{"compound": "ordered W0.5Mo0.5B", "space_group": "I4_1md, no. 109", "method": "r2SCAN", "net magnetization [μB/atom]": 0.00}
{"compound": "Hg2InNbS2", "space_group": "P-6m2", "method": "r2SCAN+rVV10, for the best-conducting or the mean polarisation", "lowest plasmon energy for the most conductive or the average polarisation [eV]": 14.44}
{"compound": "Sb2O3", "space_group": "Fd-3m", "method": "r2SCAN", "net magnetization [μB/atom]": 0.00}
{"compound": "zinc-blende beryllium selenide", "experiment": "band gap 4.2 eV", "method": "r2SCAN", "calculated band gap [eV]": 3.13}
{"compound": "HfPI", "space_group": "Pmmn, no. 59", "method": "r2SCAN+D4", "heat of formation [eV atom⁻¹]": -1.09}
{"compound": "KLiAu2I4", "space_group": "I222, no. 23", "method": "r2SCAN+rVV10", "volume per atom [Å^3/atom]": 35.3}
{"compound": "Nb6AlTe", "space_group": "Pm-3, no. 200", "method": "r2SCAN", "r2SCAN resistivity of a square wire of width 8 nm at 300 K [μΩ·cm]": 204.1}
{"compound": "cadmium(II) chloride (CdCl2)", "space_group": "R-3m, no. 166", "method": "r2SCAN+rVV10 with independent particles and HSE06's gap, at 589 nm", "refractive-index anisotropy Δn at 589 nm (when below the direct energy gap)": 0.043, "refractive index at 589 nm (for photon energies below the direct gap)": 1.88}